Calculated properties

| Crystal | Symmetry | Theory | Result |
|---|---|---|---|
| InRuCo2N | P4/mmm | r²SCAN | average Bader volume of Co 11.0 Å³; average Bader volume of Ru 15.2 Å³; average Bader volume of In 15.4 Å³; average Bader volume of N 8.0 Å³ |
| Sn2AlZr6 | P-62m | r²SCAN | average Bader volume of Zr 19.1 Å³; average Bader volume of Al 24.7 Å³; average Bader volume of Sn 31.8 Å³ |
| La2NHTe | I-4m2 | r²SCAN | average Bader volume of La 21.6 Å³; average Bader volume of N 16.7 Å³; average Bader volume of H 8.7 Å³; average Bader volume of Te 41.6 Å³ |
| Fe4CrTa | P-3m1 | r²SCAN | average Bader volume of Ta 15.2 Å³; average Bader volume of Cr 12.6 Å³; average Bader volume of Fe 12.9 Å³ |